amorphous SiO₂ with 4.1 OH groups/nm², C atom (in a molecule with no bond to the surface; bonded to H and 2 N; C-N 1.32 to 1.36 Å) of intact adsorbed 1,2,4-triazole, adsorbed at a surface density of 0.69 × 10¹⁴ per cm² by r²SCAN+rVV10 (remark: one small patch, and a learned potential made the glass; the surface is metastable, as it has a lower form) → d(C–H) 1.08 Å, vertical position with respect to the top non-H surface atom prior to adsorption -0.4 Å